Calculated properties

Mn5Sb2F30 (P-1) was studied in r2SCAN+U, where its net magnetic moment equals 0.00 μB/atom.

tetragonal Ga₄PtIrLi (P4/mmm, #123) was studied in r2SCAN, where its net magnetic moment equals 0.00 μB/atom.

Within r2SCAN, orthorhombic PtPdEu (Imma, #74) is found to have a net magnetic moment of 2.34 μB/atom.

Within r2SCAN+rVV10, orthorhombic MnNaP (Pnma, #62) is found to have a net magnetic moment of 0.00 μB/atom.

Within r2SCAN, CrB-type niobium monoboride is found to have a net magnetic moment of 0.00 μB/atom.

Within r2SCAN+rVV10, hexagonal ordered CoTe₀.₅Se₀.₅ (P-6m2, #187) (remark: the magnetic order is undecided) is found to have a net magnetic moment of 0.00 μB/atom.

tetragonal ordered RaTe₀.₈Se₀.₂ (I4/m, #87) was studied in r2SCAN+rVV10, where its net magnetic moment equals 0.00 μB/atom.

Within r2SCAN+rVV10, monoclinic Mn₃S₃·2H₂O (C2, #5) is found to have a net magnetic moment of 0.00 μB/atom.

Mn4O3Se (P-4m2) was studied in r2SCAN+rVV10, where its net magnetic moment equals 0.00 μB/atom.

hexagonal Pd₆CeSb (P6₃/mmc, #194) was studied in r2SCAN (remark: the magnetic order is undecided), where its net magnetic moment equals 0.07 μB/atom.

Within r2SCAN+rVV10, tetragonal LiFrCl₂ (I-4m2, #119) is found to have a net magnetic moment of 0.00 μB/atom.

Within r2SCAN, tetragonal NiCo₂Ti (P4/mmm, #123) is found to have a net magnetic moment of 0.45 μB/atom.

Within r2SCAN, cubic Pd₇Mn (Fm-3m, #225) is found to have a net magnetic moment of 0.80 μB/atom.

Within PBE, Ca3AsN (Pm-3m) is found to have a net magnetic moment of 0.00 μB/atom.

monoclinic AlMgLiF₆ (P2, #3) was studied in r2SCAN, where its net magnetic moment equals 0.00 μB/atom.

Within r2SCAN+rVV10, Cs7Fe4Te8 (R3m) (remark: the magnetic order is undecided) is found to have a net magnetic moment of 0.37 μB/atom.